Task: estimate the DFT (LDA) result for the CoNiSi4 (101) surface (space group P4/mmm, No. 123) (6.2 Å thick film) (remark: doubtful).
Answer: density of states within about 0.2 eV of the Fermi energy 0.230 states/eV per atom

Task: estimate the DFT (LDA) result for the Ag2CuSn (100) surface (space group Pmn21, No. 31) (9.2 Å thick film).
Answer: density of states within about 0.2 eV of the Fermi energy 0.267 states/eV per atom

Task: estimate the DFT (LDA) result for a slab cut parallel to the (111) plane of Ag3In (approximately 10 Å thick, with Cd on the outermost Ag sites).
Answer: density of states within about 0.2 eV of the Fermi energy 0.266 states/eV per atom

Q: What does DFT (r2SCAN) give for the FeCoNi2 (110) surface (space group Pmmm, No. 47) (8.0 Å thick film)?
A: The density of states within about 0.2 eV of the Fermi energy is 0.706 states/eV per atom, the spin polarisation near the Fermi level is -60.39 % and the largest local spin magnetic moment μ_spin is 3.069 Bohr magnetons.

Task: estimate the DFT-PBE result for Co3Ag (space group Pmmn).
Answer: density of states within about 0.2 eV of the Fermi energy 1.064 states/eV per atom, spin polarisation near the Fermi level -73.02 % and largest local spin magnetic moment μ_spin 1.722 Bohr magnetons

Q: What does PW91 give for the TiPdSi2 (100) surface (space group Pmn21, No. 31) (5.9 Å thick film)?
A: The density of states within about 0.2 eV of the Fermi energy is 0.665 states/eV per atom.

Q: What does DFT-PBE give for the TaNb5N6 (10-10) surface (space group P-62m, No. 189) (8.9 Å thick film)?
A: The density of states within about 0.2 eV of the Fermi energy is 0.574 states/eV per atom.

Q: What does WC give for a (010) film of Ta2O5 (about 13 Å thick, with S for the outermost O)?
A: The density of states within about 0.2 eV of the Fermi energy is 0.279 states/eV per atom.

Task: estimate the DFT-PBE result for the (010) surface of Au3In2Sb (space group C2/m) (5.2 Å film) (remark: doubtful).
Answer: density of states within about 0.2 eV of the Fermi energy 0.342 states/eV per atom

Q: What does RPBE give for MoCoSi (space group F-43m)?
A: The density of states within about 0.2 eV of the Fermi energy is 1.496 states/eV per atom, the average Fermi velocity is 1.849 10⁵ m/s and the largest local spin magnetic moment μ_spin is 0.000 Bohr magnetons.

Q: What does DFT-PBE give for a slab cut parallel to the (100) plane of TaGa3 (approximately 10 Å thick)?
A: The density of states within about 0.2 eV of the Fermi energy is 0.425 states/eV per atom.

Q: What does DFT (LDA) give for the Hf3Zr2 (001) surface (space group C2/m, No. 12) (14.5 Å thick film)?
A: The density of states within about 0.2 eV of the Fermi energy is 1.341 states/eV per atom.